Ca2YZn3, (110) slab, ~8 Å thick | PBEsol | E_vac − E_F 3.29 eV
rhombohedral KSnF3 (R-3, #148), (10-11) slab, 10.7 Å thin film | SevenNet-0 (machine-learned potential) | surface energy σ 0.30 J m⁻²
orthorhombic ZnGa2SnN4 (Pmm2, #25), neutral gallium vacancy (V(Ga)), 32-atom simulation cell, with respect to the elemental phases | HSE06 (remark: doubtful: it includes the strain energy of another functional's geometry) | formation energy E_f 7.03 eV
1T-TaS2, germanium substitutional on tantalum (Ge(Ta)), 1 in every 9 substituted | PET-OMat-S (machine-learned potential) (remark: doubtful: it includes the strain energy of another functional's geometry) | energy of substitution 2.50 eV
B2 RuAl (Pm-3m), Au substituting for Al, 1 in 16 | HSE06 | energy of substitution 3.14 eV
trigonal TiMo3Se2Te6 (P3m1, #156), phosphorus substitutional on tellurium (P(Te)) (site 1 of 6), 1 in every 18 substituted | HSE06 (remark: doubtful: it includes the strain energy of another functional's geometry) | energy of substitution 0.69 eV
tetragonal ZrTiCu2Si4 (P4mm, #99), neutral copper antisite on the zirconium site (Cu(Zr)), 32-atom simulation cell, with respect to the elemental phases | HSE06 (remark: doubtful: it includes the strain energy of another functional's geometry) | formation energy E_f 3.97 eV
cubic SnHg3S4 (P-43m, #215) | rev-vdW-DF2 | heat of formation -0.18 eV per atom
rhombohedral Fe3Co5 (R-3m, #166), neutral cobalt vacancy (V(Co)) (next to 8 Co), supercell size: 32 atoms | r2SCAN+rVV10 | near-Fermi-level density of states (DOS, window half-width ≈ 0.4 eV) 0.554 states/eV per atom | spin polarization ratio near the Fermi energy -50.05 % | total magnetization of the cell 69.72 μ_B | maximum site-projected spin moment 3.064 μ_B
Y2InAlN4 (Pm) | optB86b-vdW | calculated largest gap near E_F 0.976 eV | calculated E_LUMO − E_HOMO 0.976 eV
orthorhombic RuNi5Cu2 (Immm, #71) | LDA | total magnetic moment per atom 0.03 μB/atom
orthorhombic Y5Rh2Pt (Fmmm, #69), neutral platinum vacancy (V(Pt)), supercell size: 32 atoms | OFR2 | near-Fermi-level density of states (DOS, window half-width ≈ 0.4 eV) 0.889 states/eV per atom
Cu4Cd2Ge2SeSTe6 (Cm) | HSE06 | calculated band gap 0.79 eV
tetragonal Na4TcO5 (I4, #79) | r2SCAN+rVV10 (remark: doubtful: the cells may be in different spin or electronic states, so their differences needn't come from the stated change) | near-Fermi-level density of states (DOS, window half-width ≈ 0.4 eV) 0.380 states/eV per atom
monoclinic In8Sn3 (C2/m, #12) | WC (remark: doubtful: it includes the strain energy of another functional's geometry) | heat of formation 0.00 eV per atom
trigonal GeBi4Te7 (P-3m1, #164), erbium substitutional on bismuth (Er(Bi)) (site 2 of 2), 1 in every 12 substituted | rVV10 (remark: doubtful) | total magnetization of the cell 2.79 μ_B | maximum site-projected spin moment 2.645 μ_B
Pb8S4TeSe3, ultrathin sheet | PBEsol | directionally averaged hole effective mass (harmonic mean) 0.185 m₀ | alloy formation energy referenced to the corresponding Pb2SSe and Pb2STe sheets 0.395 meV per atom
tetragonal ZrNb3C2N2 (P4/mmm, #123), (110) slab, 6.7 Å thin film | PBEsol (remark: doubtful) | near-Fermi-level density of states (DOS, window half-width ≈ 0.2 eV) 0.391 states/eV per atom
Sc4CNO2 (I4/mmm), (100) surface, 4.5 Å film | vdW-DF-C09 | E_vac − E_F 1.79 eV
tetragonal Ba2CaCr2O6 (I4/mmm, #139), neutral barium vacancy (V(Ba)), 44-atom simulation cell, with respect to the elemental phases | r2SCAN+rVV10 (remark: doubtful: it includes the strain energy of another functional's geometry) | formation energy E_f 5.93 eV
cubic HfS2 (Fd-3m, #227), (001) slab, 12.8 Å thin film | r²SCAN | ionization potential (IP) 6.09 eV
D022 NbAl3, scandium substitutional on aluminum (Sc(Al)) (site 2 of 2), 1 in every 27 substituted | r²SCAN | near-Fermi-level density of states (DOS, window half-width ≈ 0.4 eV) 0.199 states/eV per atom
cubic InN (F-43m, #216), sodium substitutional on indium (Na(In)), 1 in every 16 substituted | mBEEF | energy of substitution 3.20 eV
orthorhombic CsLi2Sb (Pmmn, #59), (100) slab, 19.1 Å thin film | HISS+SOC | calculated band gap 1.61 eV
Zr2Ag3 (P4/nmm), (100) surface, 3.5 Å film | mBEEF | calculated band gap 0.00 eV
tetragonal MnFe3 (P4/mmm, #123), (110) slab, 5.9 Å thin film | PBEsol (remark: doubtful) | near-Fermi-level density of states (DOS, window half-width ≈ 0.2 eV) 0.959 states/eV per atom | spin polarization ratio near the Fermi energy -25.62 % | maximum site-projected spin moment 2.678 μ_B
tetragonal ScPd5Te (P4/mmm, #123), chlorine substitutional on tellurium (Cl(Te)), 1 in every 4 substituted | PBEsol | energy of substitution 1.33 eV
Ti4FeZn (P4/mmm) | PBEsol | near-Fermi-level density of states (DOS, window half-width ≈ 0.2 eV) 0.687 states/eV per atom | G_VRH 61.77 GPa | E_VRH 161.6 GPa | C11 252.1 GPa | C12 77.05 GPa | C13 111.5 GPa
Rb4AuI2Cl (P2/m), F substituting for Cl, 1 in 4 | PBEsol | energy of substitution -0.83 eV
hexagonal V4SnC2Se (P-6m2, #187), (11-20) slab, 7.7 Å thin film | HISS | calculated band gap 0.00 eV
B1 InSe, scandium substitutional on indium (Sc(In)), 12.5% Sc-doped | TASK (remark: doubtful: the k-mesh, or the interpolation on it, may be too coarse) | near-Fermi-level density of states (DOS, window half-width ≈ 0.4 eV) 0.356 states/eV per atom
Al3P2Sb (I-4m2), Hg substituting for Al (next to 2 P and 2 Sb), 1 in 15 | PBEsol | energy of substitution 1.16 eV